Crystal  Case  Functional  Hirshfeld partial charge on tungsten [e]  Lowest Cl Hirshfeld atomic charge [e]  Highest net charge on an individual chlorine atom from Hirshfeld population analysis [e]  q_Hirshfeld(thf) [e]  net Hirshfeld spin population at the W site  Lowest spin population on an individual chlorine atom from Hirshfeld analysis
gaseous WCl5(thf)⁻  triplet, anion of: pentachloro(tetrahydrofuran)tungsten  ωB97X-D3(BJ)  0.35  -0.33  -0.23  0.12  1.56  0.06